Computed values

| crystal | system | functional | remark | core-level Ta 4f7/2 binding-energy shift (relative to the substrate's own line) [eV] |
|---|---|---|---|---|
| bare θ-TaN(0001), ending in Ta | surface Ta atom (bonded to 3 N, and to 2 O of the adsorbate; level with the adsorbate-free surface's top heavy atom) beside reacted hexafluoroacetylacetone (enol) (split into C5HF6O2 (on Ta) and H (on Ta)), coverage 1.12 × 10¹⁴ cm⁻² | RPBE ΔSCF on r2SCAN+rVV10 geometries | its lab check passed, but had no case like this; the surface is metastable, as it has a lower form; other products may be lower | -0.09 |